K2Cr3Te6 (C2/m)
functional: phonons alone in PBEsol, with the spins held in order, at 300 K
phonon-limited electrical resistivity at room temperature: 72.72 micro-ohm cm

Al2Sn4O10(O2) (P-1)
functional: DD-RSH-CAM with spin-orbit coupling
calculated bandgap difference (lowest direct − fundamental, DD-RSH-CAM): 0.12 eV

SbTeSe4 (P2/m)
functional: r²SCAN, from the Fermi surface
average unscreened plasma frequency: 2.79 eV

HfTe2 (P-3m1)
functional: r²SCAN, intrinsic part, bands filled at 300 K
r2SCAN spin Hall conductivity with spin polarization parallel to the spin current: 66 ħ/e S/cm
intrinsic spin Hall conductivity calculated with r²SCAN: -28 ħ/e S/cm

Y5Se7 (C2/m), gap: HSE06, wavelength: 193, period: 100, width: 30, height: 150
functional: r²SCAN+rVV10, with independent particles
real part of the film's complex refractive index at 193 nm: 2.00
imaginary part of the film's refractive index at 193 nm: 1.91

K4Si23 (Pm-3n), (111) facet
functional: r2SCAN meta-GGA
surface energy γ: 0.73 J/m^2

Ca3ScPd4 (P4/mmm)
functional: r2SCAN meta-GGA
magnetic moment per atom: 0.00 μ_B/atom

Y4Ir7Ge6 (Im-3m)
functional: r²SCAN+rVV10
formation energy: -0.96 eV/atom

Ni2IO6 (C2)
functional: r²SCAN+U
calculated density: 5.99 g/cm^3
energy relative to the most stable decomposition products: 5 meV/atom

GdNiC2 (Amm2)
functional: r2SCAN meta-GGA
formation energy: -0.39 eV/atom

Ga2SeS (P3m1)
functional: an independent-particle absorption spectrum (r²SCAN, shifted to HSE06's gap)
calculated optical absorption edge minus bandgap: 0.94 eV
birefringence (λ = 589 nm): 0.005
refractive index at 589 nm: 2.99

HfWO4 (I4_1/amd)
functional: Boltzmann equation in r²SCAN+U
wave-like tunneling fraction of the lattice thermal conductivity at room temperature from the Boltzmann transport equation with r2SCAN+U: 7.12 %
mean relative phonon linewidth at room temperature (r2SCAN+U): 2.2 %

SmAg3Se3 (R-3)
functional: r2SCAN meta-GGA
bulk modulus B: 46 GPa

Nd3GaO6 (Cmc2_1)
functional: r2SCAN meta-GGA
a-axis lattice thermal conductivity at room temperature (r2SCAN, phonon BTE): 4.42 W m⁻¹ K⁻¹
component of the lattice thermal conductivity tensor along b at room temperature (DFT-r2SCAN, BTE): 3.82 W m⁻¹ K⁻¹
κL along c at room temperature (r2SCAN-BTE): 5.80 W m⁻¹ K⁻¹
cutoff MFP giving half of the total lattice thermal conductivity at room temperature by the BTE with the r2SCAN meta-GGA: 66.7 nm
isotope-pure κph at room temperature, averaged over directions (BTE, r2SCAN): 4.71 W m⁻¹ K⁻¹
Γ_4ph/Γ_total of heat-carrying phonons at room temperature (r2SCAN, BTE): 5.4 %

pyrochlore Tb2Ge2O7
functional: r2SCAN meta-GGA
largest eigenvalue of κ_lat (r2SCAN, phonon BTE, T = 300 K): 5.96 W m⁻¹ K⁻¹

Ta4W (I4/m), (310) facet
functional: DFT (PBEsol)
E_vac − EF: 4.85 eV

zinc-blende Ge0.5Si0.5 (F-43m)
functional: first-order quasi-harmonic phonons in HSE06 (with r²SCAN's k-mesh correction)
HSE06 volume at room temperature including vibrational effects: 21.51 Å^3/atom
HSE06 share of the thermal expansion from γ > 0 modes offset by γ < 0 modes at room temperature: 15 %

Hf8RuTe6 (Pmmn), (001) facet
functional: r2SCAN meta-GGA
surface energy γ: 0.55 J/m^2

AgCd2AlS4 (Pmn2_1)
functional: r2SCAN meta-GGA
calculated density: 4.35 g/cm^3
energy relative to the most stable decomposition products: -2 meV/atom
atomization energy per atom: 3.42 eV/atom

LiSc3O4 (I4/mmm), spin-orbit: if heavy
functional: r2SCAN meta-GGA
ρph(300 K) along the best-conducting direction (r2SCAN, SOC-corrected where applicable): 15.35 micro-ohm cm
ρ_max/ρ_min over directions (r2SCAN, SOC-corrected where applicable): 1.85
phonon contribution to the resistivity at 77 K from Ziman's formula with the r2SCAN functional and any spin-orbit coupling (SOC) correction: 0.82 micro-ohm cm
(1/ρ)(dρ/dT) of the phonon-limited resistivity at room temperature in r2SCAN with any SOC correction: 0.460 % per K
electron mean free time in the Drude model at room temperature: 10.4 fs
unscreened plasma frequency ωp from the r²SCAN functional: 5.09 eV

Ta3Be2 (P4/mbm)
functional: r2SCAN meta-GGA
formation energy: -0.20 eV/atom

CaGa2P2 (P6_3/mmc)
functional: HSE06 hybrid DFT
formation energy: -0.77 eV/atom

SrZn2As2 (P-3m1), temperature: 300, grain: 1
functional: Boltzmann equation in the hybrid HSE06
direction-averaged lattice thermal conductivity κ_lat at room temperature from the HSE06 phonon BTE: 4.51 W m⁻¹ K⁻¹
lattice thermal conductivity along the least conductive direction at room temperature (BTE, HSE06): 3.32 W m⁻¹ K⁻¹
ratio of maximum to minimum directional lattice thermal conductivity at room temperature from the Boltzmann transport equation with HSE06: 1.54
average phonon linewidth-to-frequency ratio at room temperature from the Boltzmann transport equation with HSE06: 2.01 %
off-diagonal fraction κOD/κL at room temperature from phonon Boltzmann transport at the HSE06 level: 2.63 %
κl,avg (grain size 1 nm, 300 K, BTE/HSE06): 0.485 W m⁻¹ K⁻¹

Ni3Cu13 (C2/m)
functional: r2SCAN meta-GGA
hyperbolic bandwidth: 0.00 eV
C* (CIE L*C*h): 5
CIE 1976 lightness (L*): 85.3
redness (a*): 0.00
b* color value (+ yellow, − blue): 5
plasma energy (minimum over polarisation directions): 5.73 eV